First-principles data

## monoclinic Cs2KSbCl6 (P21/c)
r2SCAN+rVV10 results
K quadrupolar coupling constant CQ (absolute value): 0.396 MHz
highest ν_NQR(K): 0.200 MHz
principal component of the electric field gradient at the antimony site: -0.33 ×10²¹ V/m²
η of the EFG at Sb: 0.82
Sb quadrupolar coupling constant CQ (absolute value): 4.38 MHz
highest ν_NQR(Sb): 1.19 MHz

## monoclinic MnPtAsO6 (C2/c)
r2SCAN+U results
As quadrupolar coupling constant CQ (absolute value): 30.4 MHz
highest ν_NQR(As): 15.8 MHz